First-principles data

dimerized Si$_{0.5}$Ge$_{0.5}$(100)-2×1 with one H adsorbed at each end of every dimer, reaction Si-H* + Zr(NMe2)4 → Si-Zr(NMe2)3* + HNMe2 (ligand exchange on a hydrogen-ended surface), 1.22 nm² cell by HSE06-D3(BJ)//r2SCAN+rVV10 (remark: not checked against measurements; one random arrangement of the alloy) -> E$_{ads}$ of the unreacted molecule (negative = bound) -0.83 eV, reaction energy from separated reactants to separated products -0.55 eV, E(adsorbed products) − E(separated reactants), before desorption -0.83 eV, E$_{des}$ of the gaseous product 0.28 eV
clean Si(001)-2×1, with one P atom in the nearest like top site that isn't bonded to the site, reaction BH3(g) → BH2* + H* (dissociative adsorption) at the two atoms of one dimer (bare Si and bare Si), 2.36 nm² cell by HSE06-D3(BJ)//r2SCAN+rVV10 (remark: not checked against measurements) -> E$_{ads}$ of the unreacted molecule (negative = bound) -2.18 eV, product energy referenced to the separated reactants -2.15 eV
clean InP(110), reaction Ga(C2H5)3(g) → Ga(C2H5)2* + C2H5* (dissociative adsorption; Ga(C2H5)2 goes to the P atom and C2H5 to the In atom) at two top atoms that surface each other across a trough (bare In and bare P), 1.47 nm² cell by r2SCAN+rVV10 (remark: not checked against measurements) -> E$_{ads}$ of the unreacted molecule (negative = bound) -1.56 eV, product energy referenced to the separated reactants -1.45 eV
amorphous SiO2 with 4.1 OH per nm², etch step (*O)3Si(OH) + HCl(g) → (*O)2SiCl(OH) + *OH (HCl breaking the Si-O back bond), at a site where one Si atom starts bonded to O at 1.60, O at 1.63, O at 1.64, O at 1.64 Å, 1.45 nm² cell by ωB97M-V//r2SCAN+rVV10 with a CCSD(T) cluster correction (remark: not checked against measurements; one patch of a glass that a learned potential made; one site of one small amorphous model; the surface is metastable, as it has a lower form) -> adsorption energy E$_{ads}$ prior to reaction, with negative values for exothermic adsorption -0.33 eV, energy of reaction, separated reactants to product -0.43 eV
NH$_2$/NH-terminated β-Si$_3$N$_4$(0001) (6.0 and 6.0 nm⁻², respectively), etch step (*N)SiF3 + PF5(g) → *N(PF4) + SiF4(g) (PF5 breaking the last Si-N back bond; once the site has reacted with 2 HF; the site also has a dative bond), 1.50 nm² cell by rev-vdW-DF2//r2SCAN+rVV10 (remark: not checked against measurements; the reference surface relaxed to a lower form) -> adsorption energy E$_{ads}$ prior to reaction, with negative values for exothermic adsorption -0.22 eV
pristine monoclinic HfO$_2$($\bar{1}$11), etch step PF3(g) → F (on 1 Hf) + PF2 (on 2 Hf and 1 O) (PF3 breaking its P-F bond), 1.31 nm² cell by RPBE//r2SCAN+rVV10 (remark: not checked against measurements; the path starts from an adduct) -> adsorption energy E$_{ads}$ prior to reaction, with negative values for exothermic adsorption 0.04 eV
H-covered Si(001)-2×1, reaction Si3H8(g) + H* → SiH3* + Si2H6(g) (exchange with a surface group; the molecule's Si atom gives one of its own H atoms to the leaving group, and takes the surface's) at a surface Si atom, 2.36 nm² cell by ωB97M-V//r2SCAN+rVV10 (remark: not checked against measurements) -> E$_{ads}$ of the unreacted molecule (negative = bound) -0.61 eV, reaction energy from separated reactants to separated products -0.27 eV, E(adsorbed products) − E(separated reactants), before desorption -0.64 eV, E$_{des}$ of the gaseous product 0.37 eV
diamond (111) (H-terminated apart from the reacting site), reaction H(g) + CH3* → CH2* + H2(g) (abstraction by a radical) at a surface C atom, a neighbouring C bears H, 0.88 nm² cell by rev-vdW-DF2//r2SCAN+rVV10 (remark: not checked against measurements) -> E$_{ads}$ of the unreacted molecule (negative = bound) -0.13 eV, reaction energy from separated reactants to separated products -0.34 eV, E(adsorbed products) − E(separated reactants), before desorption -0.39 eV, E$_{des}$ of the gaseous product 0.05 eV
LaF3(0001), ligand transfer F* + SiHCl(CH3)2 → Cl* + SiHF(CH3)2, which hands Cl to a top La atom (originally bonded to 9 F), 1.33 nm² cell by r2SCAN+rVV10 (remark: not checked against measurements) -> adsorption energy E$_{ads}$ prior to reaction, with negative values for exothermic adsorption -0.62 eV, reaction energy from the separated reactants to the separated products -0.48 eV, energy of the adsorbed products relative to the separated reactants, before desorption -0.28 eV
otherwise H-covered GaN(0001), with one In atom in the nearest like top site that isn't bonded to the site, reaction NH3(g) + CH3* → NH2* + CH4(g) (exchange with a surface group; the molecule's H atom bonds to the surface group's C atom, and the rest of the molecule stays on the surface) at a surface Ga atom, H on three top atoms in four, a neighbouring Ga bears H, 1.05 nm² cell by rev-vdW-DF2//r2SCAN+rVV10 (remark: not checked against measurements) -> E$_{ads}$ of the unreacted molecule (negative = bound) -1.71 eV, reaction energy from separated reactants to separated products -0.74 eV, E(adsorbed products) − E(separated reactants), before desorption -0.53 eV
GaN(10$\bar{1}$0) surface with one terminal Ga-F bond per top-layer Ga and one terminal N-H bond per top-layer N, etch step *NH + HCl(g) → Cl (on 1 Ga) + *NH-H (HCl splitting its H-Cl bond), 0.99 nm² cell by HSE06-D3(BJ)//r2SCAN+rVV10 (remark: not checked against measurements) -> adsorption energy ΔE$_{ads}$ of the unreacted species (more negative = more strongly bound) -0.48 eV, relative energy of the product (separated reactants = 0) 0.95 eV
H-covered Ge(001)-2×1, reaction GeH2(g) + H* → GeH3* (insertion in a surface bond) at a surface Ge atom, 2.56 nm² cell by ωB97M-V//r2SCAN+rVV10 (remark: not checked against measurements) -> E$_{ads}$ of the unreacted molecule (negative = bound) -0.85 eV, product energy referenced to the separated reactants -2.15 eV
H-saturated 4H-SiC(0001), reaction SiH2Cl2(g) + H* → SiH2Cl* + HCl(g) (exchange with a surface group; the two bonds swap partners) at a surface Si atom, 0.98 nm² cell by HSE06-D3(BJ)//r2SCAN+rVV10 (remark: not checked against measurements) -> E$_{ads}$ of the unreacted molecule (negative = bound) -0.32 eV, reaction energy from separated reactants to separated products 0.84 eV, E(adsorbed products) − E(separated reactants), before desorption 0.60 eV, E$_{des}$ of the gaseous product 0.25 eV
MgO(100) (clean surface), etch step *Mg + *OH + HCl(g) → *Mg-Cl + H2O(g) (HCl turning OH into H2O; once the site has reacted with 1 HCl), 1.41 nm² cell by RPBE//r2SCAN+rVV10 (remark: not checked against measurements) -> adsorption energy ΔE$_{ads}$ of the unreacted species (more negative = more strongly bound) -0.31 eV, reaction energy from separated reactants to separated products 0.46 eV
hydroxylated monoclinic ZrO2(-111), with 2.3 terminal OH, 2.3 bridging OH and 2.3 H2O per nm², reaction O-H* + HfCl4 → O-HfCl3* + HCl (first ligand exchange), 1.33 nm² cell by r2SCAN+rVV10 (remark: not checked against measurements; includes a rearrangement of the surface; other bonds change too) -> binding energy of the reactant to the surface (negative if bound) -2.93 eV
amorphous Al$_2$O$_3$ with 7.2 F/nm², ligand transfer F* + Hacac → acac* + HF, which hands acac to a top Al atom (originally bonded to 2 O and 2 F), 1.11 nm² cell by HSE06-D3(BJ)//r2SCAN+rVV10 (remark: not checked against measurements; one patch of a glass that a learned potential made; the surface is metastable, as it has a lower form) -> adsorption energy E$_{ads}$ prior to reaction, with negative values for exothermic adsorption -1.71 eV, reaction energy from the separated reactants to the separated products -0.62 eV, energy of the adsorbed products relative to the separated reactants, before desorption -0.45 eV, desorption energy (E$_{des}$) of the gas-phase product -0.17 eV, ΔE (separated reactants → separated products, most stable surface structure found) -0.76 eV